Compound  Symmetry  System  Functional  Remark  Result
AuCu5Sn4  P1  -  LDA  -  average DOS within approximately ±0.4 eV of the Fermi level 0.309 states/eV per atom
Ni₂Cu₄Pt  P-1, #2  -  r²SCAN  -  formation energy per atom -0.03 eV/atom
ζ-Ti₄N₃(11-20) surface  -  d_slab = 4.5 Å  optPBE-vdW  doubtful: it includes the strain energy of another functional's geometry  surface energy γ 2.69 J m-2
Al₂SrP₂  P6₃/mmc, #194  Si(Al), sublattice concentration 1/12  r2SCAN50  -  theoretical HOMO-LUMO energy gap ΔEHL 0.000 eV
LaYAl2  Fm-3m  Zn substituting for Al, 1 in 16  LDA  doubtful: it includes the strain energy of another functional's geometry  substitution energy 0.16 eV
SnTi₃  Pm-3m, #221  Al(Sn), sublattice concentration 1/8  HSE06  -  average DOS within approximately ±0.4 eV of the Fermi level 0.909 states/eV per atom
Al₄Ti₂Hf  I4/mmm, #139  -  PET-OMAD-S (machine-learned potential)  -  V/N 16.7 A^3/atom
Mg₆SSe₅(010) surface  C2/m, #12  d_slab = 5.7 Å  HSEsol  -  theoretical minimum direct band gap 1.025 eV
CdI2-type SiS2  P-3m1  -  r2SCAN+rVV10  -  lattice parameter a 3.281 angstrom; lattice constant c 5.890 angstrom
Ga₇Ir₂Sc  Fmmm, #69  -  r2SCAN+SOC  -  average DOS within approximately ±0.4 eV of the Fermi level 0.394 states/eV per atom
Cd₄MgSeTe₄  Cm, #8  P(Te) (site 3 of 4), sublattice concentration 1/12  r²SCAN  -  lattice parameter a 7.862 angstrom; cell parameter along the b axis 4.543 angstrom; lattice constant c 18.61 angstrom; average distance from the dopant site to its 4 nearest neighbors 2.485 angstrom; change in average atomic volume -2.155 %
Al₂Pt₃Ca  P6/mmm, #191  neutral V(Al), 36-atom supercell, referenced to the pure elements  PET-MAD-S 1.6 (machine-learned potential)  -  defect formation energy 2.36 eV
GaIr₄Y₄  C2/m, #12  neutral V(Y) (7-fold site), 27-atom supercell, referenced to the pure elements  PET-OMAD-S (machine-learned potential)  -  defect formation energy 3.83 eV
CaBi2O4  Fdd2  (010) surface, 11.9 Å film  r²SCAN  -  ionization energy 4.23 eV
MgPd14In  P4/mmm  neutral Pd vacancy (site 3 of 5), 32-atom cell  PBEsol  -  average DOS within approximately ±0.4 eV of the Fermi level 1.210 states/eV per atom
Ga₂Al₂InBP₆  Cm, #8  -  MACE-MPA-0 (machine-learned potential)  -  formation energy per atom -0.29 eV/atom
WTaTi  P3m1, #156  -  r2SCAN+D3(BJ)  -  formation energy per atom -0.04 eV/atom
NpS  Fm-3m  (001) surface, 13.5 Å film  PBEsol+SOC  -  surface energy γ 1.19 J m-2
SnInAu₄Sb₂(100) surface  I4/mmm, #139  d_slab = 14.1 Å  r²SCAN  -  workfunction 4.50 eV
Zn₃CdS₂Te₂  P3m1, #156  neutral V(S) (next to 3 Cd and 1 Zn), 32-atom supercell, referenced to the pure elements  r2SCAN+SOC  -  defect formation energy 3.44 eV
AlB₃P₄  R3m, #160  N(P) (site 3 of 4), sublattice concentration 1/16  r2SCAN+D3(BJ)  doubtful: it includes the strain energy of another functional's geometry  substitution energy -2.71 eV
KLiMnCl6  P312  (11-20) surface, 6.2 Å film  PBEsol  -  conduction band minimum below the vacuum level 6.67 eV
H3OBr  R3m  -  LDA  -  orientationally averaged effective hole mass (harmonic average) 1.373 mₑ
Ba4SbBiO  I4mm  (100) surface, 10.4 Å film  r²SCAN  -  ionization energy 2.27 eV
ReLi₅N₄(010) surface  Pmmn, #59  d_slab = 10.0 Å  MS-PBEl  -  theoretical minimum direct band gap 2.755 eV
AgSrSi  P6₃/mmc, #194  Ca(Sr), sublattice concentration 1/8  r²SCAN  -  lattice parameter a 4.327 angstrom; lattice constant c 9.233 angstrom; average distance from the dopant site to its 12 nearest neighbors 3.370 angstrom; change in average atomic volume -1.248 %
Al₃AgLa₁₂  P4/mmm, #123  neutral V(La) (site 2 of 5), 32 atoms per supercell  r²SCAN  -  average DOS within approximately ±0.4 eV of the Fermi level 1.225 states/eV per atom
LiRhS2  P-3m1  (10-10) surface, 6.2 Å film  PBEsol  -  conduction band minimum below the vacuum level 5.44 eV
TiHf₂Mg₃N₆  -  (100)-oriented film, thickness ≈ 13 Å, indices referred to the ordered cell  HISS  -  conduction band minimum below the vacuum level 2.27 eV
InCsBr₂(001) surface  C2/c, #15  d_slab = 6.7 Å  sX-LDA  -  theoretical E_gap 2.66 eV
epsilon-Ti₂N  P4₂/mnm, #136  Sr(Ti), sublattice concentration 1/16  optB88-vdW  -  average DOS within approximately ±0.4 eV of the Fermi level 0.635 states/eV per atom
ZnGaInO₄  R3m, #160  Co(Ga), sublattice concentration 1/4  PBEsol  -  substitution energy 3.12 eV